DFT results

bare Ru(0001), HfCl4 adsorbed on a full inhibitor layer of trimethylamine (bound by NMe3 → C3H8N* + ½ H2; 3.2 per nm²), less one molecule per cell,, 1.57 nm² cell
functional: rev-vdW-DF2//r2SCAN+rVV10
remark: not checked against measurements
molecular adsorption energy (negative if bound): -1.97 eV